Relaxed structures from a DFT study of Cu on Si's site at the 90° Shockley partial in Si (Fd-3m)

They can include metastable forms and reference structures, such as a clean host or a free molecule. Learned potentials proposed many of the starting structures, and made any amorphous part.

The defect in the dipole's cell (CuSi575, charge -1), relaxed in r2SCAN:
576
Lattice="18.8602 -18.9094 0.0129 21.0645 18.9094 -0.0214 0 0 15.3992" pbc="T T T"
Si 19.645 -16.151 0.014
Si 21.832 -15.347 0.016
Si 21.738 -12.988 0.011
Si 17.277 -12.215 0.006
Si 23.923 -12.155 0.011
Si 17.254 -9.85 0.006
Si 23.901 -9.812 0.009
Si 19.481 -9.057 0.008
Si 19.517 -6.696 0.011
Si 26.135 -6.683 0.004
Si 8.26 -5.895 0.004
Si 15.061 -5.913 0.002
Si 21.745 -5.901 0.01
Si 28.347 -5.907 0.029
Si 28.4 -3.557 0.038
Si 34.826 -3.64 0
Si 15.165 -3.542 0.003
Si 21.853 -3.542 0.012
Si 3.685 -2.758 0.018
Si 17.438 -2.762 0.006
Si 24.086 -2.747 0.008
Si 17.736 -0.41 0.015
Si 1.09 0.395 0.029
Si 19.974 0.396 -0.002
Si 20.251 2.747 0.008
Si 26.967 2.709 0.007
Si 7.341 2.792 0
Si 13.741 2.896 0.018
Si 22.499 3.542 0.008
Si 36.219 3.524 -0.007
Si 15.949 3.608 0.009
Si 29.33 5.725 -0.007
Si 16.011 5.945 0.012
Si 22.611 5.901 0.004
Si 18.222 6.71 0.005
Si 24.855 6.674 0.004
Si 24.889 9.04 0.001
Si 11.642 9.074 -0.007
Si 18.247 9.056 0.008
Si 13.846 9.84 0.028
Si 20.456 9.847 0
Si 27.126 9.82 0.008
Si 20.425 12.201 -0.001
Si 27.102 12.196 -0.003
Si 16.028 12.938 -0.004
Si 22.634 12.993 -0.006
Si 22.542 15.352 -0.007
Si 18.124 16.124 -0.005
Si 3.355 -0.398 0.079
Si 7.633 0.427 0.069
Si 13.826 12.177 0.062
Si 30.613 -2.809 0.163
Si 13.348 0.612 0.264
Si 31.196 -0.57 0.705
Si 11.134 0.617 1.255
Si 33.384 -0.617 1.696
Si 11.72 -3.438 1.802
Si 10.577 2.869 1.759
Si 16.327 -16.154 1.932
Si 18.526 -15.349 1.939
Si 18.416 -12.993 1.93
Si 25.024 -12.955 1.922
Si 13.881 -12.279 1.923
Si 20.624 -12.199 1.932
Si 13.885 -9.885 1.919
Si 20.595 -9.843 1.93
Si 27.187 -9.811 1.909
Si 9.427 -9.074 1.924
Si 16.124 -9.075 1.933
Si 29.404 -9.083 1.93
Si 22.803 -9.039 1.934
Si 29.402 -6.762 1.938
Si 9.434 -6.662 1.92
Si 16.163 -6.697 1.938
Si 22.835 -6.689 1.934
Si 18.41 -5.913 1.937
Si 25.05 -5.903 1.93
Si 11.684 -5.842 1.862
Si 25.144 -3.551 1.933
Si 4.837 -3.537 1.946
Si 18.517 -3.548 1.942
Si 33.764 -2.907 1.944
Si 20.767 -2.753 1.934
Si 14.056 -2.708 1.907
Si 21.038 -0.401 1.921
Si 27.62 -0.423 1.895
Si 23.305 0.392 1.876
Si 37.728 0.399 1.924
Si 23.585 2.742 1.937
Si 4.079 2.762 1.931
Si 16.96 2.756 1.939
Si 32.704 3.349 1.89
Si 19.185 3.545 1.936
Si 25.864 3.489 1.936
Si 6.229 3.611 1.904
Si 12.709 3.734 1.922
Si 32.706 5.765 1.896
Si 19.292 5.9 1.931
Si 25.972 5.862 1.923
Si 12.73 6.042 1.932
Si 28.244 6.594 1.926
Si 14.944 6.746 1.936
Si 21.516 6.696 1.928
Si 8.341 6.775 1.863
Si 28.261 9 1.924
Si 14.949 9.076 1.949
Si 21.553 9.055 1.928
Si 17.152 9.847 1.933
Si 23.778 9.844 1.923
Si 17.121 12.188 1.934
Si 23.756 12.209 1.922
Si 19.314 12.985 1.926
Si 25.98 13.006 1.921
Si 19.222 15.334 1.922
Si 21.405 16.141 1.918
Si 21.096 18.5 1.93
Si 31.592 -5.99 2.024
Si 27.36 -2.776 1.966
Si 7.061 -2.71 1.953
Si 14.528 -0.377 2.009
Si 4.486 0.415 1.998
Si 16.744 0.4 1.963
Si 30.326 2.653 1.984
Si 31.578 -3.662 2.098
Si 6.798 -0.342 2.104
Si 29.817 0.347 2.343
Si 11.234 -0.346 3.461
Si 10.661 -2.656 3.75
Si 34.274 0.336 3.698
Si 9.469 3.688 3.695
Si 15.058 -13.021 3.845
Si 10.543 -9.892 3.85
Si 26.089 -9.062 3.842
Si 12.771 -9.047 3.837
Si 12.79 -6.645 3.819
Si 8.314 -3.399 3.849
Si 24.296 -0.401 3.831
Si 36.581 -0.419 3.793
Si 1.114 0.405 3.848
Si 26.516 0.372 3.786
Si 33.974 2.699 3.8
Si 13.68 2.784 3.829
Si 36.203 3.522 3.821
Si 22.619 5.904 3.85
Si 9.448 6.014 3.765
Si 31.6 6.612 3.833
Si 24.867 6.684 3.842
Si 24.906 9.058 3.843
Si 27.149 9.85 3.84
Si 27.147 12.244 3.838
Si 22.622 12.985 3.845
Si 22.525 15.341 3.842
Si 18.116 16.143 3.843
Si 19.651 -16.146 3.864
Si 21.835 -15.342 3.867
Si 21.732 -12.991 3.858
Si 17.282 -12.22 3.854
Si 23.924 -12.191 3.856
Si 17.259 -9.855 3.854
Si 23.89 -9.847 3.856
Si 19.484 -9.063 3.856
Si 19.521 -6.702 3.857
Si 26.095 -6.734 3.855
Si 28.309 -6.028 3.862
Si 15.052 -5.878 3.861
Si 21.745 -5.903 3.858
Si 8.325 -5.818 3.854
Si 28.334 -3.721 3.873
Si 34.826 -3.618 3.894
Si 15.127 -3.499 3.869
Si 21.851 -3.548 3.856
Si 3.66 -2.765 3.861
Si 24.078 -2.755 3.854
Si 17.42 -2.746 3.868
Si 3.344 -0.405 3.869
Si 17.719 -0.395 3.925
Si 13.43 0.424 3.901
Si 19.989 0.395 3.879
Si 20.254 2.748 3.864
Si 26.973 2.702 3.878
Si 7.297 2.894 3.855
Si 22.498 3.541 3.858
Si 15.895 3.557 3.859
Si 29.344 5.807 3.894
Si 15.985 5.911 3.862
Si 18.202 6.688 3.854
Si 11.639 6.781 3.854
Si 18.235 9.037 3.854
Si 11.636 9.102 3.863
Si 13.853 9.829 3.881
Si 20.443 9.837 3.852
Si 13.838 12.154 3.915
Si 20.416 12.192 3.851
Si 16.023 12.953 3.87
Si 30.468 -2.855 4.041
Si 29.319 3.408 3.961
Si 7.708 0.603 4.121
Si 29.906 -0.607 4.552
Si 9.911 0.608 5.123
Si 27.692 -0.603 5.541
Si 10.444 2.854 5.628
Si 11.711 -3.442 5.736
Si 33.417 -0.43 5.724
Si 37.709 0.393 5.708
Si 8.355 6.755 5.716
Si 21.113 18.509 5.744
Si 16.298 -16.158 5.775
Si 18.507 -15.359 5.785
Si 18.411 -13 5.783
Si 25.022 -12.94 5.796
Si 13.935 -12.217 5.772
Si 20.619 -12.208 5.785
Si 20.586 -9.852 5.785
Si 13.912 -9.841 5.763
Si 27.193 -9.821 5.763
Si 9.428 -9.06 5.778
Si 16.147 -9.054 5.777
Si 22.794 -9.057 5.781
Si 29.398 -9.054 5.8
Si 9.434 -6.658 5.779
Si 16.18 -6.686 5.776
Si 22.818 -6.71 5.785
Si 29.397 -6.732 5.811
Si 18.425 -5.907 5.781
Si 25.029 -5.936 5.781
Si 11.681 -5.841 5.758
Si 4.823 -3.551 5.775
Si 25.093 -3.601 5.786
Si 18.534 -3.548 5.781
Si 27.302 -2.886 5.78
Si 20.785 -2.75 5.784
Si 33.708 -2.792 5.791
Si 7.034 -2.714 5.767
Si 14.018 -2.7 5.818
Si 21.066 -0.4 5.795
Si 4.328 0.407 5.82
Si 16.585 0.406 5.849
Si 23.305 0.405 5.78
Si 4.086 2.773 5.779
Si 16.943 2.751 5.789
Si 23.592 2.756 5.784
Si 19.175 3.539 5.783
Si 25.867 3.528 5.784
Si 32.856 3.499 5.767
Si 6.24 3.633 5.799
Si 12.656 3.589 5.756
Si 12.699 5.936 5.766
Si 19.287 5.898 5.779
Si 25.965 5.894 5.775
Si 32.777 5.871 5.759
Si 14.91 6.705 5.788
Si 21.514 6.689 5.773
Si 28.224 6.663 5.788
Si 14.931 9.047 5.805
Si 21.552 9.048 5.773
Si 28.253 9.047 5.774
Si 17.143 9.815 5.78
Si 23.777 9.836 5.768
Si 17.123 12.154 5.779
Si 23.752 12.199 5.766
Si 19.308 12.986 5.773
Si 25.973 12.995 5.76
Si 19.222 15.342 5.769
Si 21.41 16.146 5.767
Si 31.601 -5.987 5.853
Si 31.578 -3.664 5.916
Si 6.534 -0.377 5.881
Si 14.263 -0.337 5.948
Si 30.628 2.683 5.873
Si 31.234 0.381 6.192
Si 9.818 -0.375 7.308
Si 10.412 -2.686 7.594
Si 26.781 0.347 7.558
Si 34.523 0.371 7.608
Si 9.464 3.68 7.588
Si 9.44 6.005 7.643
Si 19.651 -16.15 7.708
Si 21.836 -15.346 7.713
Si 15.068 -13.004 7.705
Si 21.738 -12.988 7.711
Si 17.289 -12.206 7.71
Si 23.922 -12.156 7.712
Si 10.547 -9.876 7.707
Si 17.261 -9.841 7.709
Si 23.9 -9.813 7.71
Si 12.782 -9.062 7.691
Si 19.486 -9.052 7.71
Si 26.107 -9.028 7.689
Si 12.814 -6.676 7.671
Si 19.521 -6.691 7.712
Si 26.131 -6.687 7.707
Si 8.262 -5.892 7.705
Si 15.069 -5.902 7.703
Si 21.75 -5.898 7.712
Si 28.343 -5.914 7.732
Si 28.391 -3.568 7.744
Si 34.814 -3.636 7.688
Si 8.19 -3.517 7.696
Si 15.169 -3.534 7.704
Si 21.858 -3.538 7.714
Si 3.687 -2.759 7.717
Si 17.443 -2.757 7.707
Si 24.094 -2.744 7.709
Si 17.739 -0.407 7.716
Si 24.458 -0.401 7.65
Si 36.732 -0.414 7.663
Si 1.095 0.396 7.727
Si 19.979 0.397 7.7
Si 20.253 2.748 7.708
Si 27.021 2.708 7.672
Si 34.011 2.705 7.702
Si 7.342 2.792 7.7
Si 13.738 2.896 7.719
Si 29.335 3.44 7.73
Si 22.501 3.544 7.708
Si 36.225 3.54 7.694
Si 15.945 3.609 7.711
Si 29.351 5.835 7.7
Si 16.009 5.945 7.712
Si 22.609 5.903 7.701
Si 31.605 6.632 7.686
Si 18.221 6.711 7.706
Si 24.851 6.681 7.699
Si 11.643 6.75 7.687
Si 24.888 9.048 7.697
Si 11.641 9.075 7.698
Si 18.246 9.056 7.708
Si 13.845 9.841 7.733
Si 20.455 9.848 7.699
Si 27.121 9.84 7.696
Si 20.425 12.202 7.696
Si 27.1 12.21 7.69
Si 16.024 12.941 7.693
Si 22.634 12.994 7.693
Si 22.543 15.352 7.691
Si 18.11 16.132 7.691
Si 3.358 -0.399 7.778
Si 7.635 0.428 7.769
Si 13.823 12.177 7.771
Si 30.603 -2.827 7.878
Si 13.347 0.612 7.965
Si 31.137 -0.579 8.391
Si 11.134 0.616 8.956
Si 33.353 -0.611 9.37
Si 11.722 -3.433 9.505
Si 10.575 2.869 9.46
Si 16.345 -16.154 9.622
Si 18.539 -15.347 9.632
Si 18.42 -12.991 9.634
Si 25.025 -12.953 9.623
Si 13.889 -12.269 9.629
Si 20.628 -12.196 9.635
Si 13.889 -9.876 9.624
Si 20.598 -9.84 9.633
Si 27.189 -9.806 9.611
Si 9.43 -9.058 9.637
Si 16.128 -9.07 9.636
Si 29.404 -9.075 9.634
Si 22.807 -9.035 9.636
Si 29.404 -6.751 9.646
Si 9.437 -6.651 9.627
Si 16.166 -6.693 9.64
Si 22.84 -6.684 9.637
Si 18.413 -5.909 9.638
Si 25.055 -5.894 9.632
Si 11.687 -5.835 9.567
Si 4.838 -3.537 9.646
Si 18.521 -3.544 9.643
Si 25.151 -3.542 9.638
Si 33.758 -2.899 9.631
Si 14.058 -2.706 9.609
Si 20.773 -2.749 9.635
Si 21.052 -0.397 9.62
Si 27.624 -0.402 9.607
Si 23.325 0.396 9.576
Si 37.724 0.396 9.61
Si 23.616 2.747 9.619
Si 4.08 2.762 9.63
Si 16.961 2.757 9.638
Si 32.724 3.369 9.618
Si 19.187 3.545 9.635
Si 25.907 3.5 9.622
Si 6.23 3.612 9.604
Si 12.707 3.733 9.624
Si 32.714 5.784 9.61
Si 19.293 5.901 9.63
Si 25.975 5.876 9.609
Si 12.731 6.042 9.633
Si 14.945 6.745 9.638
Si 21.517 6.696 9.627
Si 28.227 6.661 9.622
Si 8.342 6.778 9.565
Si 28.254 9.045 9.614
Si 21.554 9.056 9.626
Si 17.152 9.848 9.632
Si 23.779 9.845 9.623
Si 17.12 12.191 9.631
Si 23.757 12.209 9.621
Si 19.314 12.985 9.622
Si 25.981 13.006 9.622
Si 19.22 15.334 9.613
Si 21.405 16.14 9.614
Si 21.093 18.499 9.622
Si 31.592 -5.976 9.736
Si 27.367 -2.757 9.669
Si 7.062 -2.71 9.654
Si 14.528 -0.376 9.71
Si 4.487 0.414 9.698
Si 16.745 0.401 9.663
Si 30.35 2.706 9.741
Si 14.95 9.074 9.65
Si 31.572 -3.643 9.824
Si 6.799 -0.342 9.804
Si 29.811 0.399 10.047
Si 11.234 -0.345 11.163
Si 34.283 0.305 11.382
Si 9.467 3.688 11.395
Si 15.053 -13.036 11.549
Si 12.767 -9.055 11.542
Si 26.101 -9.041 11.543
Si 12.79 -6.65 11.523
Si 10.66 -2.655 11.452
Si 24.317 -0.387 11.536
Si 36.587 -0.432 11.481
Si 1.113 0.404 11.542
Si 26.536 0.411 11.5
Si 34.029 2.665 11.483
Si 13.681 2.784 11.529
Si 22.515 3.539 11.546
Si 36.236 3.511 11.511
Si 22.623 5.903 11.546
Si 9.449 6.014 11.466
Si 31.582 6.595 11.543
Si 24.87 6.682 11.541
Si 24.907 9.057 11.542
Si 27.148 9.853 11.548
Si 20.417 12.191 11.548
Si 27.146 12.245 11.543
Si 22.624 12.983 11.544
Si 22.525 15.339 11.539
Si 18.123 16.135 11.539
Si 19.655 -16.146 11.563
Si 21.839 -15.338 11.567
Si 21.738 -12.986 11.56
Si 17.277 -12.224 11.557
Si 23.93 -12.181 11.557
Si 10.544 -9.904 11.559
Si 17.257 -9.859 11.556
Si 23.9 -9.834 11.557
Si 19.483 -9.062 11.558
Si 19.522 -6.702 11.558
Si 26.116 -6.705 11.557
Si 28.333 -5.976 11.567
Si 15.05 -5.881 11.563
Si 21.747 -5.899 11.559
Si 8.323 -5.815 11.56
Si 28.373 -3.651 11.583
Si 34.828 -3.612 11.584
Si 15.127 -3.501 11.57
Si 21.856 -3.543 11.557
Si 8.313 -3.398 11.552
Si 3.661 -2.768 11.562
Si 17.42 -2.746 11.568
Si 24.084 -2.742 11.556
Si 3.343 -0.406 11.567
Si 17.721 -0.395 11.624
Si 13.429 0.424 11.602
Si 19.993 0.395 11.576
Si 20.266 2.748 11.556
Si 27.013 2.748 11.574
Si 7.296 2.894 11.556
Si 15.897 3.556 11.559
Si 29.312 5.85 11.557
Si 15.988 5.91 11.561
Si 18.204 6.688 11.554
Si 11.64 6.782 11.554
Si 18.236 9.038 11.552
Si 11.637 9.103 11.563
Si 13.854 9.829 11.582
Si 20.445 9.836 11.551
Si 13.841 12.154 11.616
Si 16.025 12.957 11.566
Si 29.343 3.496 11.713
Si 30.502 -2.738 11.765
Si 7.707 0.603 11.821
Si 29.973 -0.418 12.321
Si 9.909 0.608 12.824
Si 27.727 -0.543 13.264
Si 10.445 2.854 13.327
Si 11.71 -3.446 13.437
Si 33.454 -0.452 13.435
Si 37.711 0.386 13.403
Si 32.791 3.235 13.403
Si 32.696 5.698 13.449
Si 8.356 6.758 13.415
Si 21.115 18.507 13.44
Si 16.306 -16.166 13.476
Si 18.512 -15.362 13.486
Si 18.411 -13.003 13.483
Si 25.024 -12.938 13.495
Si 13.87 -12.305 13.469
Si 20.62 -12.207 13.485
Si 13.88 -9.901 13.462
Si 20.589 -9.85 13.484
Si 27.196 -9.816 13.462
Si 9.423 -9.072 13.481
Si 16.121 -9.087 13.477
Si 22.798 -9.05 13.48
Si 29.4 -9.048 13.496
Si 9.432 -6.666 13.48
Si 16.166 -6.71 13.476
Si 22.826 -6.701 13.484
Si 29.402 -6.722 13.508
Si 31.603 -5.974 13.547
Si 18.413 -5.92 13.481
Si 25.038 -5.918 13.48
Si 11.678 -5.847 13.459
Si 4.822 -3.555 13.478
Si 18.527 -3.557 13.481
Si 25.11 -3.579 13.485
Si 20.778 -2.754 13.482
Si 27.318 -2.836 13.483
Si 33.729 -2.805 13.499
Si 7.031 -2.714 13.468
Si 14.016 -2.702 13.518
Si 21.062 -0.404 13.493
Si 4.324 0.408 13.519
Si 16.586 0.406 13.547
Si 23.301 0.405 13.478
Cu 30.53 2.633 13.515
Si 16.948 2.75 13.486
Si 4.083 2.774 13.48
Si 23.592 2.756 13.481
Si 19.182 3.538 13.478
Si 25.863 3.523 13.482
Si 6.238 3.634 13.499
Si 12.656 3.588 13.455
Si 12.7 5.935 13.464
Si 19.291 5.897 13.478
Si 25.964 5.889 13.476
Si 28.224 6.646 13.497
Si 14.912 6.703 13.487
Si 21.519 6.686 13.473
Si 14.934 9.044 13.503
Si 21.554 9.046 13.473
Si 28.25 9.031 13.482
Si 17.145 9.816 13.479
Si 23.78 9.831 13.47
Si 17.125 12.157 13.476
Si 23.752 12.196 13.467
Si 19.311 12.982 13.472
Si 25.973 12.989 13.466
Si 19.226 15.337 13.468
Si 21.412 16.144 13.466
Si 31.587 -3.645 13.608
Si 6.531 -0.377 13.58
Si 14.263 -0.338 13.647
Si 31.391 0.549 13.998
Si 9.817 -0.376 15.008
Si 10.409 -2.688 15.293
Si 34.563 0.345 15.327
Si 26.75 0.355 15.269
Si 29.273 3.301 15.349
Si 9.464 3.681 15.286
Si 9.44 6.005 15.341
Si 15.055 -13.024 15.398
Si 10.536 -9.926 15.396
Si 12.767 -9.09 15.385
Si 26.109 -9.025 15.387
Si 12.807 -6.695 15.367
Si 8.188 -3.519 15.395
Si 24.442 -0.406 15.354
Si 36.763 -0.424 15.371
Si 34.015 2.668 15.376
Si 31.571 6.561 15.367
Si 11.643 6.75 15.383
